Q: What does r2SCAN give for MgZrP in P4/nmm?
A: The volume is 19 Å³ per atom.